Calculated properties

According to r²SCAN+rVV10 shifted to the HSE06 gap, S1 Se3 Sn4 in #31 has a calculated E_onset − Eg of 0.00 eV, an absorption threshold for vertical transitions at α = 10 μm⁻¹ of 1.00 eV, an optical absorption coefficient for vertical transitions at a wavelength of 589 nm of 58 per μm and an ideal solar conversion efficiency of a 0.5 micron thick PV cell without phonon-assisted absorption of 20.8 %.
At the r²SCAN+rVV10 shifted to the HSE06 gap level, Cl1 Cu1 P1 in #166 shows a calculated E_onset − Eg of 0.67 eV, an absorption threshold for vertical transitions at α = 10 μm⁻¹ of 1.59 eV, an optical absorption coefficient for vertical transitions at a wavelength of 589 nm of 13 per μm and an ideal solar conversion efficiency of a 0.5 micron thick PV cell without phonon-assisted absorption of 13.6 %.
At the r²SCAN+U shifted to the HSE06 gap level, the cobalt molybdenum fluoride CoMoF6 in #148 shows a calculated E_onset − Eg of 0.77 eV, an absorption threshold for vertical transitions at α = 10 μm⁻¹ of 5.49 eV, an optical absorption coefficient for vertical transitions at a wavelength of 589 nm of 0.031 per μm and an ideal solar conversion efficiency of a 0.5 micron thick PV cell without phonon-assisted absorption of 7.8 %.
According to r²SCAN+rVV10 shifted to the HSE06 gap, the bismuth gold indium selenide BiAuIn4Se8 in #160 has a calculated E_onset − Eg of 0.26 eV, an absorption threshold for vertical transitions at α = 10 μm⁻¹ of 1.80 eV, an optical absorption coefficient for vertical transitions at a wavelength of 589 nm of 14 per μm and an ideal solar conversion efficiency of a 0.5 micron thick PV cell without phonon-assisted absorption of 5.0 %.
According to r²SCAN shifted to the HSE06 gap, In4Sb2S9 in P-3c1 has a calculated E_onset − Eg of 0.13 eV, an absorption threshold for vertical transitions at α = 10 μm⁻¹ of 2.01 eV, an optical absorption coefficient for vertical transitions at a wavelength of 589 nm of 12 per μm and an ideal solar conversion efficiency of a 0.5 micron thick PV cell without phonon-assisted absorption of 27.2 %.
According to r²SCAN+rVV10 shifted to the HSE06 gap, Cd2 K2 Se2 Te1 in #12 has a calculated E_onset − Eg of 1.11 eV, an absorption threshold for vertical transitions at α = 10 μm⁻¹ of 2.99 eV, an optical absorption coefficient for vertical transitions at a wavelength of 589 nm of 0.91 per μm and an ideal solar conversion efficiency of a 0.5 micron thick PV cell without phonon-assisted absorption of 18.3 %.
According to r²SCAN shifted to the HSE06 gap + SOC, PbCPH6Cl3 in #6 has a calculated E_onset − Eg of 0.11 eV, an absorption threshold for vertical transitions at α = 10 μm⁻¹ of 3.31 eV, an optical absorption coefficient for vertical transitions at a wavelength of 589 nm of 1.1 per μm and an ideal solar conversion efficiency of a 0.5 micron thick PV cell without phonon-assisted absorption of 19.0 %.
At the r²SCAN+U shifted to the HSE06 gap level, the indium vanadium fluoride InVF4 in #15 shows a calculated E_onset − Eg of 0.04 eV, an absorption threshold for vertical transitions at α = 10 μm⁻¹ of 4.20 eV, an optical absorption coefficient for vertical transitions at a wavelength of 589 nm of 0.00 per μm and an ideal solar conversion efficiency of a 0.5 micron thick PV cell without phonon-assisted absorption of 13.7 %.
At the r²SCAN+rVV10 shifted to the HSE06 gap level, Cs5In(P2Se6)2 in P42/m shows a calculated E_onset − Eg of 0.64 eV, an absorption threshold for vertical transitions at α = 10 μm⁻¹ of 3.52 eV, an optical absorption coefficient for vertical transitions at a wavelength of 589 nm of 0.024 per μm and an ideal solar conversion efficiency of a 0.5 micron thick PV cell without phonon-assisted absorption of 9.2 %.
At the r²SCAN+rVV10 shifted to the HSE06 gap level, Nb2 P1 S10 Tl1 in #7 shows a calculated E_onset − Eg of 0.21 eV, an absorption threshold for vertical transitions at α = 10 μm⁻¹ of 3.25 eV, an optical absorption coefficient for vertical transitions at a wavelength of 589 nm of 0.00 per μm and an ideal solar conversion efficiency of a 0.5 micron thick PV cell without phonon-assisted absorption of 14.1 %.
According to r²SCAN+rVV10 shifted to the HSE06 gap, C12H8N2NaO8P in #2 has a calculated E_onset − Eg of 0.04 eV, an absorption threshold for vertical transitions at α = 10 μm⁻¹ of 3.55 eV, an optical absorption coefficient for vertical transitions at a wavelength of 589 nm of 0.00 per μm and an ideal solar conversion efficiency of a 0.5 micron thick PV cell without phonon-assisted absorption of 1.1 %.
According to r²SCAN+rVV10 shifted to the HSE06 gap, As2 Na1 S3 in #8 has a calculated E_onset − Eg of 0.27 eV, an absorption threshold for vertical transitions at α = 10 μm⁻¹ of 3.31 eV, an optical absorption coefficient for vertical transitions at a wavelength of 589 nm of 0.00 per μm and an ideal solar conversion efficiency of a 0.5 micron thick PV cell without phonon-assisted absorption of 7.1 %.
At the r²SCAN+rVV10 shifted to the HSE06 gap level, LaZnInSe3 in Pnma shows a calculated E_onset − Eg of 0.15 eV, an absorption threshold for vertical transitions at α = 10 μm⁻¹ of 2.74 eV, an optical absorption coefficient for vertical transitions at a wavelength of 589 nm of 3.9 per μm and an ideal solar conversion efficiency of a 0.5 micron thick PV cell without phonon-assisted absorption of 25.1 %.
According to r²SCAN+U shifted to the HSE06 gap, BaSrLaWO6 in P-1 has a calculated E_onset − Eg of 0.48 eV, an absorption threshold for vertical transitions at α = 10 μm⁻¹ of 1.72 eV, an optical absorption coefficient for vertical transitions at a wavelength of 589 nm of 0.61 per μm and an ideal solar conversion efficiency of a 0.5 micron thick PV cell without phonon-assisted absorption of 12.8 %.
At the r²SCAN shifted to the HSE06 gap level, the lanthanum iridium oxide La5Ir2O12 in #12 shows a calculated E_onset − Eg of 0.06 eV, an absorption threshold for vertical transitions at α = 10 μm⁻¹ of 0.94 eV, an optical absorption coefficient for vertical transitions at a wavelength of 589 nm of 0.32 per μm and an ideal solar conversion efficiency of a 0.5 micron thick PV cell without phonon-assisted absorption of 19.8 %.
At the r²SCAN+rVV10 shifted to the HSE06 gap level, the rubidium silver ruthenium bromide RbAgRuBr6 in #5 shows a calculated E_onset − Eg of 0.05 eV, an absorption threshold for vertical transitions at α = 10 μm⁻¹ of 1.51 eV, an optical absorption coefficient for vertical transitions at a wavelength of 589 nm of 2.0 per μm and an ideal solar conversion efficiency of a 0.5 micron thick PV cell without phonon-assisted absorption of 30.2 %.